Calculated properties

amorphous In-Ga-Zn oxide (In:Ga:Zn = 1:4:1), O atom (bonded to 1 In and 2 Ga; 3.68 Å from the defect) at interstitial H (charge -1; as H on metal; nearest metals Ga at 1.6 Å, Zn at 1.8 Å, Ga at 2.8 Å, Ga at 2.9 Å and Ga at 3.0 Å); r²SCAN (remark: such values missed their lab check; a learned potential made the glass; usually not the lowest form at this charge); quadrupole coupling C_Q of ¹⁷O 5.73 MHz; field-gradient asymmetry η 0.44
clean NbN(100) surface after uptake of 10.3 H atoms/nm², in-plane supercell area: 0.78 nm2; r2SCAN+rVV10 (remark: a rebuilt layer, which a real surface needn't reach); mean Bader charge before the modification (lifted surface N bonded to 3 H of the added atoms) -1.72 e; mean Bader charge after the modification (lifted surface N bonded to 3 H of the added atoms) -1.18 e; mean length of the intact back bonds to Nb before the modification (lifted surface N bonded to 3 H of the added atoms) 2.236 Å; mean length of the intact back bonds to Nb after the modification (lifted surface N bonded to 3 H of the added atoms) 2.281 Å
monoclinic HfO₂, Cu-S pair (Cuᵢ–S(O)), charge -1, on the O site with 3 Hf at 2.04 to 2.14 Å, atom: Hf with 6 O at 2.13 to 2.36 Å, 1 S at 2.38 Å and 1 Cu at 2.65 Å, 2.2 Å from the defect; r2SCAN ΔSCF (remark: such values missed their lab check, which had only other elements; the frozen core may make Hf's shifts 10 to 20% too large); core-level Hf 4f binding-energy shift (relative to the perfect crystal) -1.41 eV; initial-state part of the Hf 4f shift (relative to the perfect crystal) -0.80 eV; final-state (screening) part of the Hf 4f shift (relative to the perfect crystal) -0.61 eV
4H-SiC, Fe at the C position (Fe(C)), 4H, k-site C, charge +1, 1 unpaired electron, off-centre Fe in a vacancy–interstitial-like arrangement, no electron–phonon scattering from free carriers, averaged over directions; HSE06 (partly with r2SCAN force constants) + T-matrix and Boltzmann transport (remark: the same calculation in r2SCAN missed its lab check on dopants that give free carriers; the defect's scattering is probably a little low; leaves out scattering by the defect's spin or reorientation; may not be converged in the phonon mesh; rough, as it's largely extrapolated to long waves; from a small supercell, whose images affect the defect strongly); lattice thermal conductivity at 300 K (1e21 defects/cm³) 60.9 W/(m K)
silver (111) surface, bare before adsorption, with 4.6 × 10¹⁴ N atoms/cm² adsorbed, in-plane supercell area: 0.86 nm2; r2SCAN+rVV10 (remark: a rebuilt layer, which a real surface needn't reach; from a provisional projection); mean N-Ag ICOHP (added N bonded to 4 Ag) -2.59 eV; mean N-Ag bond order ICOBI (added N bonded to 4 Ag) 0.39
CH2 adsorbed on Ru(0001) precovered with 1.3 dmbd per nm², 1.59 nm² cell, dmbd: 2,3-dimethylbutadiene; optB88-vdW//rev-vdW-DF2 (remark: the same calculation in rev-vdW-DF2 missed its lab check on clean surfaces; the clean surface's cell may differ in width); change in adsorption energy from the clean surface (positive if weaker) 0.11 eV
α-quartz GeO2 (P3121), F on O's site next to Si on Ge's site, charge +1, C1 symmetry, local vibrational mode: the 4th highest of 9, in a phonon gap; r²SCAN; share of the mode's kinetic energy (on the defect's Si) 0.33; share of the mode's kinetic energy (on an O 1.62 Å from the defect's Si, the highest in share of 3 such) 0.31; share of the mode's kinetic energy (on a nearby Ge, the higher in share of 2 such) 0.10; share of the mode's kinetic energy (on an O 1.62 Å from the defect's Si, the 2nd highest in share of 3 such) 0.09; share of the mode's kinetic energy (on a nearby Ge, the lower in share of 2 such) 0.05; share of the mode's kinetic energy (on an O 1.62 Å from the defect's Si, the 3rd highest in share of 3 such) 0.05
TiN(001)/a-Al₂O₃/TiN(001) stack, Ti atom (bonded to 1 O at 1.97 Å and 5 N at 2.05 to 2.21 Å; bonded to the added O; in the electrode's outer plane) at interstitial O (1.9 Å into the amorphous Al2O3 from the electrode's outer plane) in a stack; r2SCAN ΔSCF (remark: atoms' shifts narrowly missed their lab check; one small model of the interface; the stack has a lower, rebuilt form; includes a wider rearrangement of the stack); core-level Ti 2p3/2 binding energy (from the Fermi level, calibrated to one measured line) 455.39 eV; core-level Ti 2p binding-energy shift (relative to the mean line inside the electrode without the defect) 0.21 eV
monoclinic ZnGaInO₄ (P2/m, No. 10), vacancy-Sn pair (V(Ga)–Sn(Ga)), ordered cations, spin moment of 1 μB in the +1 charge state and 2 μB in the 0 charge state, with the +1 state in a metastable geometry; r²SCAN (remark: may be a broken-symmetry spin state; one charge is never the lowest (negative U); the spin is unsure; the carrier's state changes on the way, so the curve is extrapolated; one charge would lose its carrier to a band; from an extrapolated curve; such barriers missed their lab check, and real ones can be far lower); classical capture barrier from the configuration-coordinate curves (electron capture at charge +1) 1.57 eV; Marcus capture barrier (electron capture at charge +1) 1.52 eV
hafnon (HfSiO₄), Pd interstitial (Pdᵢ); DD-RSH-CAM (remark: a lower state may be missing; less sure for a partly filled d or f shell; the carriers may be the host's own; a charge may not be stable; this method missed its lab check); transition level above valence band (-2/-4) 8.12 eV; transition level below conduction band (-2/-4) 0.78 eV
gaseous SiF3(hmds), name: (bis(trimethylsilyl)amino)trifluorosilane; binary-encounter-Bethe (BEB) theory on Hartree-Fock orbitals with an ωB97M-V threshold (remark: not checked against measurements); total electron-impact ionization cross section at 10 eV 0.0515 Å²; total electron-impact ionization cross section at 12 eV 0.342 Å²; total electron-impact ionization cross section at 15 eV 1.87 Å²; total electron-impact ionization cross section at 20 eV 7.61 Å²; total electron-impact ionization cross section at 30 eV 17.2 Å²; total electron-impact ionization cross section at 50 eV 25.8 Å²
low-cristobalite SiO₂(101) carrying 4.9 single silanol (≡Si–OH) sites per nm², etch step (*CH2)SiF3 + HF(g) + NH3(g) → *CH3 + NH3(g) + SiF4(g) (HF breaking the last Si-C back bond, with NH3 as the proton's relay), lateral cell size: 1.63 nm²; HSE06-D3(BJ)//r2SCAN+rVV10 with a ωB97M-V cluster correction (remark: r2SCAN+rVV10 missed its lab check on barriers; a barrierless path may exist; a higher saddle may lie on the way; the saddle covers only a later part of the step); transition-state energy (relative to the separated reactants) 0.08 eV